r²SCAN+rVV10 predicts that a single Ru adatom on Si(111), with one CH3 on each top Si atom (unreacted with the surface) (remark: this method missed its lab check; may include a change of the surface itself; an atom lies within the surface) has an adatom binding energy E_b, free-atom reference (positive = bound) of 4.85 eV.

rev-vdW-DF2 gives Sn/MgO(100) (single adatom, bare surface) (unreacted with the surface) (remark: the same calculation in r2SCAN+rVV10 missed its lab check; the program warned about an electronic state) an adatom binding energy E_b, free-atom reference (positive = bound) of 1.30 eV.

rev-vdW-DF2 predicts that a single W adatom on monolayer 1T-HfS2 (unreacted with the surface) (remark: the same calculation in r2SCAN+rVV10 missed its lab check) has an adatom binding energy E_b, free-atom reference (positive = bound) of 5.11 eV.

RPBE gives Ni/TiN(100) (single adatom, bare surface) (unreacted with the surface) (remark: the same calculation in r2SCAN+rVV10 missed its lab check) an adatom binding energy E_b, free-atom reference (positive = bound) of 2.19 eV.

rev-vdW-DF2 predicts that a single Ti adatom on α-cristobalite SiO2(101) with 4.9 F per nm² (unreacted with the surface) (remark: the same calculation in r2SCAN+rVV10 missed its lab check; rests on an intact structure that is metastable against reacting with the surface) has an adatom binding energy E_b, free-atom reference (positive = bound) of 0.28 eV.

r²SCAN+rVV10 predicts that an isolated Cu adatom on clean β-Si3N4(0001) (unreacted with the surface) (remark: this method missed its lab check; the surface is metastable, as it has a lower form) has an adatom binding energy E_b, free-atom reference (positive = bound) of 3.68 eV.

HSE06+D3(BJ)//r²SCAN+rVV10 gives an isolated silver atom adsorbed on pristine monoclinic HfO2(-111) (unreacted with the surface) (remark: the same calculation in r2SCAN+rVV10 missed its lab check) an adatom binding energy E_b, free-atom reference (positive = bound) of 0.81 eV.

DFT (PBEsol) gives a single Cu adatom on Al(111) (unreacted with the surface) (remark: the same calculation in r2SCAN+rVV10 missed its lab check) an adatom binding energy E_b, free-atom reference (positive = bound) of 3.16 eV.

RPBE predicts that a Ni adatom on Mo(110) (unreacted with the surface) (remark: the same calculation in r2SCAN+rVV10 missed its lab check) has an adatom binding energy E_b, free-atom reference (positive = bound) of 4.10 eV.

r²SCAN+rVV10 gives a single Ir adatom on bare α-Al2O3(0001) (unreacted with the surface) (remark: this method missed its lab check) an adatom binding energy E_b, free-atom reference (positive = bound) of 2.21 eV.

r²SCAN+rVV10 gives a single Ru adatom on Ru(0001), with a quarter layer of O in hcp hollows (2×2) (including any reaction with the surface) (remark: this method missed its lab check; it reacts with the surface, and a lower structure may well be missing; the slab's magnetism may be an artefact) an adatom binding energy E_b, free-atom reference (positive = bound) of 4.26 eV.

r²SCAN+rVV10 predicts that a single Mo adatom on monolayer WSe2 (unreacted with the surface) (remark: this method missed its lab check) has an adatom binding energy E_b, free-atom reference (positive = bound) of 0.72 eV.

DFT (PBEsol) gives a Pt adatom on Cu(100) (unreacted with the surface) (remark: the same calculation in r2SCAN+rVV10 missed its lab check; the program warned about an electronic state) an adatom binding energy E_b, free-atom reference (positive = bound) of 5.59 eV.